The reaction Ca-O + H2O → Ca-OH + H-O of one molecule with one Ca-O bond in vitreous CaMgSi2O6 (at one 2.24 Å bond picked for a low transition state, with the attacked Ca bonded to 5 O, and the leaving O to 1 Si, 1 Mg and 1 Ca at angles of 99° and 107° to the bond) was studied in r²SCAN on r²SCAN+rVV10 geometries (remark: not checked against measurements; a learned potential made the glass; other bonds change too; the search is unsure in glasses with a metal), where its energy of the molecule beside the bond before it reacts (relative to the free gas and the empty glass) equals -0.60 eV.